Calculated properties

FeTe2 [Pa-3] by r2SCAN meta-GGA => Fe–Te nearest-neighbor distance 2.77 Å
Sc3B5O12 [Pmna] by r2SCAN meta-GGA => B–O nearest-neighbor distance 1.40 Å, Sc–O nearest-neighbor distance 2.08 Å
Pb3Zn3WO6(PO4)2 [P321] by r2SCAN meta-GGA => P–O nearest-neighbor distance 1.52 Å, W–O nearest-neighbor distance 1.92 Å, Zn–O nearest-neighbor distance 1.92 Å, Pb–O nearest-neighbor distance 2.36 Å
BaScS2F [P4/mmm] by r2SCAN meta-GGA => Sc–F nearest-neighbor distance 2.08 Å, Sc–S nearest-neighbor distance 2.55 Å, Ba–S nearest-neighbor distance 3.29 Å
BaSi2As2 [P42mc] by r²SCAN+rVV10 => Si–As nearest-neighbor distance 2.35 Å, Ba–As nearest-neighbor distance 3.36 Å
SnP2O7 [P-1] by r2SCAN meta-GGA => P–O nearest-neighbor distance 1.50 Å, Sn–O nearest-neighbor distance 2.02 Å
Mn3TeO6 [R-3] by r²SCAN+U => Te–O nearest-neighbor distance 1.93 Å, Mn–O nearest-neighbor distance 2.11 Å
SiTe2 [I-42d] by r²SCAN+rVV10 => Si–Te nearest-neighbor distance 2.52 Å
Ba2LaSbO6 [R-3] by r2SCAN meta-GGA => Sb–O nearest-neighbor distance 2.00 Å, La–O nearest-neighbor distance 2.37 Å, Ba–O nearest-neighbor distance 2.78 Å
ThS [Fm-3m] by r2SCAN meta-GGA => Th–S nearest-neighbor distance 2.86 Å
BiCuO2 [C2/m] by r2SCAN meta-GGA => Cu–O nearest-neighbor distance 1.80 Å, Bi–O nearest-neighbor distance 2.16 Å
BaMgP2O7 [P21/c] by r2SCAN meta-GGA => P–O nearest-neighbor distance 1.50 Å, Mg–O nearest-neighbor distance 1.99 Å, Ba–O nearest-neighbor distance 2.71 Å
α-BaCaAlF7 by r2SCAN meta-GGA => Al–F nearest-neighbor distance 1.76 Å, Ca–F nearest-neighbor distance 2.22 Å, Ba–F nearest-neighbor distance 2.56 Å
Na2ZnSiO4 [Pc] by r2SCAN meta-GGA => Si–O nearest-neighbor distance 1.63 Å, Zn–O nearest-neighbor distance 1.94 Å, Na–O nearest-neighbor distance 2.24 Å
NaGeTaO5 [C2/c] by r2SCAN meta-GGA => Ge–O nearest-neighbor distance 1.75 Å, Ta–O nearest-neighbor distance 1.95 Å, Na–O nearest-neighbor distance 2.32 Å
HfTi2S6 [P-31m] by r²SCAN+rVV10 => Ti–S nearest-neighbor distance 2.43 Å, Hf–S nearest-neighbor distance 2.52 Å
Y2In [P63/mmc] by r2SCAN meta-GGA => Y–In nearest-neighbor distance 3.12 Å, Y–Y nearest-neighbor distance 3.38 Å
ZrNi2P2 [I4/mmm] by r2SCAN meta-GGA => Ni–P nearest-neighbor distance 2.23 Å, Zr–P nearest-neighbor distance 2.84 Å
Y2GeTaN5 [Cmc21] by r2SCAN meta-GGA => Ge–N nearest-neighbor distance 1.85 Å, Ta–N nearest-neighbor distance 1.98 Å, Y–N nearest-neighbor distance 2.37 Å
Cu2InGaTe4 [I-4] by r²SCAN+rVV10 => Cu–Te nearest-neighbor distance 2.56 Å, Ga–Te nearest-neighbor distance 2.65 Å, In–Te nearest-neighbor distance 2.80 Å
AgV(SO4)2 [R-3] by r²SCAN+U => S–O nearest-neighbor distance 1.45 Å, V–O nearest-neighbor distance 2.01 Å, Ag–O nearest-neighbor distance 2.78 Å
AlB2-type TaB2 [P6/mmm] by r2SCAN meta-GGA => B–B nearest-neighbor distance 1.78 Å, Ta–B nearest-neighbor distance 2.43 Å
Hg4ZnTe5 [R3m] by r²SCAN+rVV10 => Zn–Te nearest-neighbor distance 2.64 Å, Hg–Te nearest-neighbor distance 2.81 Å
MnHfF6 [R-3] by r²SCAN+U => Hf–F nearest-neighbor distance 2.00 Å, Mn–F nearest-neighbor distance 2.11 Å
AgAuP3 [C2/m] by r2SCAN meta-GGA => P–P nearest-neighbor distance 2.19 Å, Au–P nearest-neighbor distance 2.34 Å, Ag–P nearest-neighbor distance 2.41 Å
CaLaMnNbO6 [Pc] by r²SCAN+U => Nb–O nearest-neighbor distance 1.98 Å, Mn–O nearest-neighbor distance 2.15 Å, Ca–O nearest-neighbor distance 2.35 Å, La–O nearest-neighbor distance 2.37 Å
ZnTiF6 [R-3] by r2SCAN meta-GGA => Ti–F nearest-neighbor distance 1.87 Å, Zn–F nearest-neighbor distance 2.01 Å
Ca2Co3O8 [P-1] by r²SCAN+U => Co–O nearest-neighbor distance 1.79 Å, Ca–O nearest-neighbor distance 2.26 Å
Mg2ZnAs2 [P3m1] by r2SCAN meta-GGA => Zn–As nearest-neighbor distance 2.54 Å, Mg–As nearest-neighbor distance 2.57 Å
Ba2HfTiO6 [P4mm] by r2SCAN meta-GGA => Ti–O nearest-neighbor distance 1.80 Å, Hf–O nearest-neighbor distance 2.07 Å, Ba–O nearest-neighbor distance 2.86 Å
elpasolite-type (NH4)2NaCrF6 by r²SCAN+U => N–H nearest-neighbor distance 1.02 Å, Cr–F nearest-neighbor distance 1.91 Å, Na–F nearest-neighbor distance 2.33 Å
Sm(OH)2Cl [Pnma] by r2SCAN meta-GGA => O–H nearest-neighbor distance 0.97 Å, Sm–O nearest-neighbor distance 2.38 Å, H–Cl nearest-neighbor distance 2.49 Å